First-principles data

With optB88-vdW//r²SCAN+rVV10, we obtain for the reaction O-[C2H6ClSi]* + MoCl5 → O-MoCl4* + [C2H6ClSi]Cl at a full inhibitor layer of dichlorodimethylsilane (bound by SiMe2Cl2 + H* → SiC2H6Cl* + HCl; 2.8 per nm²) on amorphous SiO2 surface with an OH density of 4.1 nm⁻² (1.45 nm² cell) (remark: not checked against measurements; an unconfirmed saddle; one patch of a glass that a learned potential made; the slab has a lower form) a transition-state energy (relative to the separated reactants) of 1.77 eV and an activation barrier (from the adsorbed state) of 2.45 eV.